{"compound": "ordered Sc0.375In0.375Ga0.25N", "space_group": "P2/m", "system": "+2.4% equibiaxial strain in (010)", "method": "DD-r2SCANH", "calculated E_gap [eV]": 2.1}
{"compound": "Hf2GeS4Se2", "space_group": "Cm", "system": "uniaxially strained by -1% along [010]", "method": "LDA", "calculated E_gap [eV]": 0.0}
{"compound": "ZrGe2O6", "space_group": "P-31m", "method": "evGW0@PBEsol", "calculated E_gap [eV]": 5.8}
{"compound": "MgHg2ZnTeS3", "space_group": "Cm", "method": "DD-r2SCANH", "calculated E_gap [eV]": 1.7}
{"compound": "RbYO2", "space_group": "P63/mmc", "system": "using the CsYO2 cell parameters", "method": "r²SCAN", "calculated E_gap [eV]": 3.8}
{"compound": "TiSi3C4", "space_group": "Amm2", "system": "uniaxially strained by +2.25% along [010]", "method": "HSE06", "remark": "doubtful: the k-points may have missed a band edge, or a crossing of bands", "calculated E_gap [eV]": 2.4}
{"compound": "W2AlC", "space_group": "P63/mmc", "system": "-2.25% equibiaxial strain in (10-10)", "method": "HSE12s", "calculated E_gap [eV]": 0.0}
{"compound": "trigonal Se", "space_group": "P3121", "system": "-3% biaxial strain in the (10-10) plane, other dimensions held", "method": "Hartree-Fock", "calculated E_gap [eV]": 7.3, "expt.": "unstrained Se (P3121): band gap = 1.85 eV (300 K)"}
{"compound": "TiBr2", "space_group": "R3m", "method": "LC-ωPBE", "calculated E_gap [eV]": 4.0}
{"compound": "ordered Sc0.5Al0.5N", "space_group": "R-3m", "system": "ε = -2.4% along [11-20], all other strain components zero", "method": "optB88-vdW", "calculated E_gap [eV]": 0.8}
{"compound": "BaPtO3", "space_group": "Cmcm", "method": "r²SCAN", "calculated E_gap [eV]": 1.0}
{"compound": "Ba4Mg2AgAuSn4", "space_group": "Imm2", "method": "HSE06", "calculated E_gap [eV]": 0.0}
{"compound": "BeHg4Se5", "space_group": "I-4", "method": "HISS", "calculated E_gap [eV]": 0.9}
{"compound": "CsKAgSb", "space_group": "P21/m", "system": "-1.2% equibiaxial strain in (001)", "method": "DD-r2SCANH", "calculated E_gap [eV]": 2.0}
{"compound": "CoFe2Cu2", "space_group": "P2/m", "method": "HSE06", "calculated E_gap [eV]": 0.0}
{"compound": "IrSbS", "space_group": "P213", "system": "using the CoSbS cell parameters", "method": "DD-r2SCANH", "calculated E_gap [eV]": 1.9}
{"compound": "Cd2AuZn3", "space_group": "R-3m", "method": "HSE06", "calculated E_gap [eV]": 0.0}
{"compound": "KLaF4", "space_group": "P4/mmm", "system": "on the lattice of RbLaF4", "method": "TM", "calculated E_gap [eV]": 6.2}
{"compound": "HfSn4S6Se4", "space_group": "P3m1", "system": "biaxially strained by +1.5% in the (0001) plane, cell otherwise fixed", "method": "DSH", "calculated E_gap [eV]": 1.4}
{"compound": "Ta2HfSi6", "space_group": "C222", "method": "LDA", "calculated E_gap [eV]": 0.0}
{"compound": "Pt2S3Te", "space_group": "P3m1", "system": "+3% biaxial strain in the (0001) plane", "method": "rVV10", "calculated E_gap [eV]": 0.0}
{"compound": "ordered Hg0.25Cd0.75S0.25Te0.75", "space_group": "R3m", "method": "TM", "remark": "doubtful: the gap is so narrow that the bands may be crossed or inverted", "calculated E_gap [eV]": 0.0}
{"compound": "HfZrMoRh", "space_group": "P4mm", "method": "N12-SX", "calculated E_gap [eV]": 0.0}
{"compound": "SrMg2AsP", "space_group": "P3m1", "system": "superlattice period 3 + 3", "method": "HSE06", "calculated E_gap [eV]": 1.9}